{"compound": "orthorhombic CaZrO3 (0 1 0) surface", "space_group": "Pnma", "method": "r2SCAN+rVV10", "remark": "edges about 0.7 eV deeper on a face of like energy", "electron affinity at the semilocal level [eV]": 1.10, "ionisation potential from a semi-local functional [eV]": 5.69}
{"compound": "BaBiO(BO3)", "space_group": "Pnma", "system": "(1 0 1) facet", "method": "r2SCAN+rVV10", "valence band maximum below the vacuum level [eV]": 5.75}
{"compound": "Cu2HgSiTeS3", "space_group": "Cm", "method": "HSE06 with spin-orbit coupling where it matters, at 300 K", "valence-band DOS effective mass md* from HSE06 [m_e]": 1.83}
{"compound": "MgZrN2", "space_group": "R-3m", "method": "the study of doping limits (r2SCAN, against HSE06's band edges)", "p-type doping limit above the VBM [eV]": 1.39, "E_CBM − E_pin for n-type doping [eV]": -0.19, "max(n-type doping limit below CBM, p-type doping limit above VBM) [eV]": 1.39}
{"compound": "Hf2Ni3Al5", "space_group": "Fm-3m", "system": "(100) surface, no spin", "method": "r²SCAN", "surface energy γ [J m⁻²]": 1.59}
{"compound": "ullmannite-type IrSbSe", "method": "r²SCAN", "formation energy [eV per atom]": -0.54}
{"compound": "In3Se2S2", "space_group": "C2/m", "method": "r2SCAN+rVV10", "mean atomic volume [Å3/atom]": 24.6}
{"compound": "HfZr9In2", "space_group": "Amm2", "method": "r²SCAN", "mass per unit volume [g/cc]": 7.42, "signed distance to the hull of all other phases (positive above) [meV/atom]": 77, "atomisation energy per atom [eV per atom]": 5.33, "electronic density of states at the Fermi level N(EF) [per eV per atom]": 0.70}
{"compound": "CsDyZnSe3", "space_group": "Cmcm", "method": "HSE", "remark": "4f levels left out", "theoretical smallest valence-to-conduction band separation at the same k-point [eV]": 3.09, "theoretical SOC-corrected band gap [eV]": 2.91}
{"compound": "Zr3Ge2 (3 1 0) surface", "space_group": "P4/mbm", "method": "r²SCAN", "surface energy γ [J m⁻²]": 1.94}
{"compound": "Sr2CaF6", "space_group": "Immm", "method": "r2SCAN+rVV10", "mean atomic volume [Å3/atom]": 15.0}
{"compound": "Mg2InTaO6 (01-15) surface", "space_group": "R3", "method": "r²SCAN", "remark": "may be polar", "surface energy γ [J m⁻²]": 1.60}
{"compound": "CdAl4P4Se", "space_group": "Cm", "method": "r2SCAN+rVV10", "mass per unit volume [g/cc]": 3.24, "signed distance to the hull of all other phases (positive above) [meV/atom]": 25, "atomisation energy per atom [eV per atom]": 4.02}
{"compound": "Bi3Ga5O12", "space_group": "Ia-3d", "system": "interstitial H", "method": "derived from the study of a defect (r2SCAN, against HSE06's band edges), and from the study of self-trapping (r2SCAN, with the carrier's self-interaction removed)", "hole-to-proton replacement energy [eV]": -0.96}
{"compound": "beta-TaON", "space_group": "P2_1/c", "system": "C_i", "method": "the study of a defect (r2SCAN, against HSE06's band edges)", "energy of formation of the defect with the Fermi energy at the gap centre, in the growth limit that favours it [eV]": 4.31, "interstitial E_f at EF = Eg/2 (elemental chemical potential) [eV]": 4.31}
{"compound": "Y5Tl2Bi2", "space_group": "Cmce", "method": "r2SCAN+rVV10", "remark": "the magnetic order is undecided", "net magnetic moment μ [Bohr magnetons per atom]": 0.11}
{"compound": "NbVP", "space_group": "Pnma", "method": "r²SCAN", "net magnetic moment μ [Bohr magnetons per atom]": 0.00}
{"compound": "orthorhombic perovskite SrZrO3", "space_group": "Pnma", "method": "r²SCAN", "self-trapped hole level depth [eV]": 1.62, "hole self-trapping energy [eV]": 0.578}
{"compound": "Pt2GaSi2", "space_group": "P6_3/mmc", "method": "r²SCAN", "mean atomic volume [Å3/atom]": 16.3}
{"compound": "wurtzite-derived Zn2PN3", "method": "HSE", "formation energy [eV per atom]": -0.47}
{"compound": "La3Cu28SiO48", "space_group": "P1", "method": "r2SCAN+U", "theoretical band-gap energy [eV]": 0.31}
{"compound": "Na2CeMnO4", "space_group": "I-4m2", "method": "r2SCAN+U", "net magnetic moment μ [Bohr magnetons per atom]": 0.00}
{"compound": "Li4OCl2", "space_group": "I4/mmm", "method": "r²SCAN", "formation energy [eV per atom]": -2.02}
{"compound": "K4Zn3F10", "space_group": "I4/mmm", "method": "r2SCAN+rVV10", "average surface energy γ_avg of the Wulff particle [J m⁻²]": 0.46, "relative area of the most exposed facet family in the Wulff construction [%]": 50, "equilibrium crystal shape (ECS) flatness": 1.814, "elongation of the Wulff polyhedron": 1, "sphericity of the Wulff shape": 0.80, "energy of formation of a 5 nm nanocrystal [eV per atom]": -2.831}
{"compound": "ordered Mg0.25Zn0.75Te (1 1 0) surface", "space_group": "I-42m", "system": "against: ZnTe", "method": "HSE06, as a correction to r2SCAN+rVV10", "ionization energy (HSE06) [eV]": 5.83, "E_vac − EC (HSE06) [eV]": 3.38}
{"compound": "In5P3Te3", "space_group": "Cm", "method": "r2SCAN+rVV10", "theoretical band-gap energy [eV]": 0.00}
{"compound": "Zr5Ga2C3", "space_group": "R-3m", "system": "Co_i", "method": "r²SCAN", "Co–host binding energy for a single guest atom [eV]": 0.02, "ΔV on adding one Co atom [Å³]": 4.6, "ΔM_tot of the cell on adding one Co atom [μ_B]": 1.64}
{"compound": "Sr3SiO", "space_group": "Pnma", "system": "As on Si's site", "method": "a hydrogen-like model (on r2SCAN+rVV10's band mass)", "remark": "a hydrogen-like estimate", "depth of the defect donor level from the conduction band edge (HSE06 hybrid functional) [eV]": 0.00, "HSE06 ionization energy of the deepest defect level, measured from the nearer band edge [eV]": 0.00}
{"compound": "yavapaiite-type BaHf(PO4)2", "method": "r2SCAN+rVV10", "elongation of the Wulff polyhedron": 1, "equilibrium crystal shape (ECS) flatness": 1.41, "relative area of the most exposed facet family in the Wulff construction [%]": 49, "average surface energy γ_avg of the Wulff particle [J m⁻²]": 0.90, "energy of formation of a 5 nm nanocrystal [eV per atom]": -3.027, "sphericity of the Wulff shape": 0.88}
{"compound": "Mg8Au6Zn", "space_group": "R-3", "system": "neutral V_Mg, Mg-rich", "method": "r²SCAN", "ΔEf [eV]": 1.70}
{"compound": "Fe2GeO4", "space_group": "Fd-3m", "system": "ion: H, by: interstitial, directions: 1", "method": "a learned potential (on structures that it relaxed and DFT didn't)", "ML-potential diffusion barrier for interstitial hydrogen along the most favourable path [eV]": 0.141}
{"compound": "WCd7Zn8Sn16Sb32", "space_group": "P-4", "method": "r2SCAN+rVV10", "net magnetic moment μ [Bohr magnetons per atom]": 0.00}